Calculated properties

Task: estimate the PBEsol at r2SCAN's lattice result for the Ga-C pair (Ga_Si–C_Si) in α-quartz silicon dioxide (charge 0, C1 symmetry, local vibrational mode: the highest of 2, mainly a stretch of O-C) (remark: its lab check passed, but had no case like this).
Answer: harmonic frequency 1611 cm⁻¹